{"compound": "As1 Cu1 S1 Si1", "space_group": "R3m, No. 160", "method": "r2SCAN", "average phonon frequency of the Cu atoms [cm-1]": 129, "average phonon frequency of the Si atoms [cm-1]": 344, "average phonon frequency of the As atoms [cm-1]": 183, "average phonon frequency of the S atoms [cm-1]": 289}
{"compound": "Cr1 Na1 Se2", "space_group": "R-3m, No. 166", "method": "r2SCAN", "average phonon frequency of the Na atoms [cm-1]": 153, "average phonon frequency of the Cr atoms [cm-1]": 217, "average phonon frequency of the Se atoms [cm-1]": 147}
{"compound": "Ge1 O1 Zr3", "space_group": "Cmcm, No. 63", "method": "r2SCAN", "average phonon frequency of the Zr atoms [cm-1]": 176, "average phonon frequency of the Ge atoms [cm-1]": 193, "average phonon frequency of the O atoms [cm-1]": 364}
{"compound": "Co1 O10 P2 V2", "space_group": "P2_1/c, No. 14", "method": "r²SCAN+U", "average phonon frequency of the Co atoms [cm-1]": 208, "average phonon frequency of the V atoms [cm-1]": 345, "average phonon frequency of the P atoms [cm-1]": 644, "average phonon frequency of the O atoms [cm-1]": 503}
{"compound": "Ba1 O2 Zn1", "space_group": "Cmcm, No. 63", "method": "r2SCAN", "average phonon frequency of the Ba atoms [cm-1]": 106, "average phonon frequency of the Zn atoms [cm-1]": 191, "average phonon frequency of the O atoms [cm-1]": 342}
{"compound": "C3H5Cl3MnN2", "space_group": "C2/c", "method": "r²SCAN+rVV10", "average phonon frequency of the Mn atoms [cm-1]": 145, "average phonon frequency of the C atoms [cm-1]": 846, "average phonon frequency of the N atoms [cm-1]": 788, "average phonon frequency of the H atoms [cm-1]": 1643, "average phonon frequency of the Cl atoms [cm-1]": 158}
{"compound": "O4 S1 Sr1", "space_group": "P6_422, No. 181", "method": "r2SCAN", "average phonon frequency of the Sr atoms [cm-1]": 137, "average phonon frequency of the S atoms [cm-1]": 688, "average phonon frequency of the O atoms [cm-1]": 501}
{"compound": "Cr2 O8 Pt1", "space_group": "C2/m, No. 12", "method": "r²SCAN+rVV10", "average phonon frequency of the Pt atoms [cm-1]": 190, "average phonon frequency of the Cr atoms [cm-1]": 437, "average phonon frequency of the O atoms [cm-1]": 468}
{"compound": "Ag1 F6 In1 Zn1", "space_group": "P-31c, No. 163", "method": "r2SCAN", "average phonon frequency of the Ag atoms [cm-1]": 81, "average phonon frequency of the Zn atoms [cm-1]": 186, "average phonon frequency of the In atoms [cm-1]": 175, "average phonon frequency of the F atoms [cm-1]": 278}
{"compound": "Cu1 K1 O2", "space_group": "Cmcm, No. 63", "method": "r2SCAN", "average phonon frequency of the K atoms [cm-1]": 136, "average phonon frequency of the Cu atoms [cm-1]": 283, "average phonon frequency of the O atoms [cm-1]": 430}
{"compound": "Cl1 Ga1 O1", "space_group": "Pmmn, No. 59", "method": "r²SCAN+rVV10", "average phonon frequency of the Ga atoms [cm-1]": 216, "average phonon frequency of the O atoms [cm-1]": 470, "average phonon frequency of the Cl atoms [cm-1]": 202}
{"compound": "N1 Na1 O2", "space_group": "Imm2, No. 44", "method": "r2SCAN", "average phonon frequency of the Na atoms [cm-1]": 175, "average phonon frequency of the N atoms [cm-1]": 654, "average phonon frequency of the O atoms [cm-1]": 419}
{"compound": "BiFePtO6", "space_group": "P-31c", "method": "r²SCAN+U", "arithmetic mean of the phonon frequencies [cm-1]": 348, "TD derived from the average phonon frequency [K]": 667, "width of the largest phonon bandgap [cm-1]": 68, "zero-point energy (ZPE) [meV per atom]": 64.7, "isochoric specific heat capacity (298 K) [J/(g K)]": 0.312}
{"compound": "Ge1 Rb2 S3", "space_group": "C2/m, No. 12", "method": "r²SCAN+rVV10", "average phonon frequency of the Rb atoms [cm-1]": 70, "average phonon frequency of the Ge atoms [cm-1]": 208, "average phonon frequency of the S atoms [cm-1]": 215}
{"compound": "As2 O1 S1 Sr5", "space_group": "P4/mmm, No. 123", "method": "r²SCAN+rVV10", "average phonon frequency of the Sr atoms [cm-1]": 110, "average phonon frequency of the As atoms [cm-1]": 119, "average phonon frequency of the O atoms [cm-1]": 342, "average phonon frequency of the S atoms [cm-1]": 154}
{"compound": "Na2UBr6", "space_group": "P-3m1", "method": "r²SCAN+U", "average phonon frequency of the Na atoms [cm-1]": 135, "average phonon frequency of the U atoms [cm-1]": 100, "average phonon frequency of the Br atoms [cm-1]": 89}
{"compound": "As3 Bi1 Se6", "space_group": "P2_1/m, No. 11", "method": "r²SCAN+rVV10", "average phonon frequency of the Bi atoms [cm-1]": 70, "average phonon frequency of the As atoms [cm-1]": 135, "average phonon frequency of the Se atoms [cm-1]": 127}
{"compound": "Ag2 Mn1 S4 Sn1", "space_group": "I-42m, No. 121", "method": "r2SCAN", "average phonon frequency of the Ag atoms [cm-1]": 66, "average phonon frequency of the Mn atoms [cm-1]": 155, "average phonon frequency of the Sn atoms [cm-1]": 140, "average phonon frequency of the S atoms [cm-1]": 242}
{"compound": "tetragonal spinel LiZnNbO4", "method": "r2SCAN", "average phonon frequency of the Li atoms [cm-1]": 342, "average phonon frequency of the Zn atoms [cm-1]": 181, "average phonon frequency of the Nb atoms [cm-1]": 248, "average phonon frequency of the O atoms [cm-1]": 442}
{"compound": "Pb1 Se2", "space_group": "Pa-3, No. 205", "method": "r²SCAN+rVV10", "average phonon frequency of the Pb atoms [cm-1]": 59, "average phonon frequency of the Se atoms [cm-1]": 116}
{"compound": "Ca2 Ge3 O8", "space_group": "C2/m, No. 12", "method": "r2SCAN", "average phonon frequency of the Ca atoms [cm-1]": 241, "average phonon frequency of the Ge atoms [cm-1]": 278, "average phonon frequency of the O atoms [cm-1]": 481}
{"compound": "Cu1 S2 Y1", "space_group": "P3m1, No. 156", "method": "r2SCAN", "average phonon frequency of the Y atoms [cm-1]": 150, "average phonon frequency of the Cu atoms [cm-1]": 107, "average phonon frequency of the S atoms [cm-1]": 250}
{"compound": "Ba1 S3 Sn1", "space_group": "Pnma, No. 62", "method": "r²SCAN+rVV10", "average phonon frequency of the Ba atoms [cm-1]": 91, "average phonon frequency of the Sn atoms [cm-1]": 132, "average phonon frequency of the S atoms [cm-1]": 225}
{"compound": "Bi1 In1 O8 Ta2", "space_group": "P-1, No. 2", "method": "r2SCAN", "average phonon frequency of the Bi atoms [cm-1]": 98, "average phonon frequency of the In atoms [cm-1]": 167, "average phonon frequency of the Ta atoms [cm-1]": 177, "average phonon frequency of the O atoms [cm-1]": 430}
{"compound": "Sr3Ga3Ge2TaO14", "space_group": "P321", "method": "r2SCAN", "average phonon frequency of the Sr atoms [cm-1]": 132, "average phonon frequency of the Ga atoms [cm-1]": 248, "average phonon frequency of the Ge atoms [cm-1]": 300, "average phonon frequency of the Ta atoms [cm-1]": 171, "average phonon frequency of the O atoms [cm-1]": 455}
{"compound": "Fe1 H4 K1 O14 P4", "space_group": "P-1, No. 2", "method": "r²SCAN+U+rVV10", "average phonon frequency of the K atoms [cm-1]": 124, "average phonon frequency of the Fe atoms [cm-1]": 258, "average phonon frequency of the H atoms [cm-1]": 1552, "average phonon frequency of the P atoms [cm-1]": 637, "average phonon frequency of the O atoms [cm-1]": 523}
{"compound": "Cu3 O6 V1", "space_group": "Cmc2_1, No. 36", "method": "r2SCAN", "average phonon frequency of the Cu atoms [cm-1]": 217, "average phonon frequency of the V atoms [cm-1]": 405, "average phonon frequency of the O atoms [cm-1]": 441}
{"compound": "V2GeC", "space_group": "P63/mmc", "method": "r2SCAN", "average phonon frequency of the V atoms [cm-1]": 271, "average phonon frequency of the Ge atoms [cm-1]": 174, "average phonon frequency of the C atoms [cm-1]": 608}
{"compound": "PuPO4", "space_group": "P21/c", "method": "r2SCAN", "average phonon frequency of the Pu atoms [cm-1]": 101, "average phonon frequency of the P atoms [cm-1]": 642, "average phonon frequency of the O atoms [cm-1]": 498}
{"compound": "VF3·3H2O", "space_group": "R3m, No. 160", "method": "r²SCAN+U+rVV10", "average phonon frequency of the V atoms [cm-1]": 311, "average phonon frequency of the O atoms [cm-1]": 448, "average phonon frequency of the H atoms [cm-1]": 1670, "average phonon frequency of the F atoms [cm-1]": 268}
{"compound": "anti-Ruddlesden-Popper Ca4Sb2O", "space_group": "I4/mmm", "method": "r²SCAN+rVV10", "average phonon frequency of the Ca atoms [cm-1]": 177, "average phonon frequency of the Sb atoms [cm-1]": 104, "average phonon frequency of the O atoms [cm-1]": 307}
{"compound": "Al2AsP", "space_group": "I-42d", "method": "r2SCAN", "average phonon frequency of the Al atoms [cm-1]": 307, "average phonon frequency of the As atoms [cm-1]": 179, "average phonon frequency of the P atoms [cm-1]": 302}